Calculated properties

## Mg2CdTeSe2 (Cc, no. 9)
DFT (r2SCAN) results
theoretical density: 4.211 g/cm³
average nearest-neighbor distance: 2.622 Å
lattice parameter a: 7.539 Å
cell length b: 13.11 Å
c: 7.557 Å
β (conventional cell): 109.4 °

## TaTi2InB (P4/mmm, no. 123)
DFT (r2SCAN) results
theoretical density: 8.206 g/cm³
average nearest-neighbor distance: 2.342 Å
lattice parameter a: 4.314 Å
c: 4.374 Å
mean distance between the tantalum site and the 2 closest atoms: 2.187 Å

## In3Ga2N5 (R3m, no. 160)
DFT (r2SCAN) results
theoretical density: 6.623 g/cm³
average nearest-neighbor distance: 2.025 Å
lattice parameter a: 3.391 Å
c: 41.84 Å
mean distance between the nitrogen site and the 4 closest atoms: 2.084 Å

## CuAg2Ni3O6 (C2/m, no. 12)
DFT (PBEsol) results
theoretical density: 7.561 g/cm³
average nearest-neighbor distance: 2.006 Å
lattice parameter a: 5.041 Å
cell length b: 8.560 Å
c: 5.923 Å
β (conventional cell): 108.7 °